DFT results

[ωB97M-V//r²SCAN+rVV10] non-crystalline SiO2 with 4.1 surface OH groups per square nanometer, tricarbonyl(1,3-cyclohexadiene)ruthenium adsorbed on a full inhibitor layer of butylphosphonic acid (bound by BuPO3H2 + OH* → PC4H10O3* + H2O; 3.4 per nm²), less one molecule per cell,, 1.45 nm² supercell (remark: not checked against measurements; one patch of a glass that a learned potential made; the slab has a lower form): adsorption energy of the intact molecule, negative when bound = -0.94 eV
[rev-vdW-DF2//r²SCAN+rVV10] bare (110) face of tungsten, HfCl4 adsorbed on a full inhibitor layer of 1,3-dimethylimidazol-2-ylidene (bound by IMe → C5H7N2* + ½ H2; 3.4 per nm²), 1.48 nm² supercell (remark: not checked against measurements): adsorption energy of the intact molecule, negative when bound = -0.59 eV
[rev-vdW-DF2//r²SCAN+rVV10] bare (0001) face of ruthenium, (cyclopentadienyl)tris(dimethylamido)hafnium adsorbed on a full inhibitor layer of methanethiol (bound by MeSH → CH3S* + ½ H2; 6.3 per nm²), less one molecule per cell,, 1.57 nm² supercell (remark: not checked against measurements): adsorption energy of the intact molecule, negative when bound = -0.60 eV
[optB88-vdW//r²SCAN+rVV10] amorphous Si3N4 with 4.3×10¹⁴ cm⁻² NH2 and 4.3×10¹⁴ cm⁻² NH, (cyclopentadienyl)tris(dimethylamido)hafnium adsorbed on a full inhibitor layer of 1,2,4-triazole (bound by triazole + NH2* → C2H2N3* + NH3; 3.4 per nm²), less one molecule per cell,, 1.16 nm² supercell (remark: not checked against measurements; one patch of a glass that a learned potential made; the slab has a lower form): adsorption energy of the intact molecule, negative when bound = -1.42 eV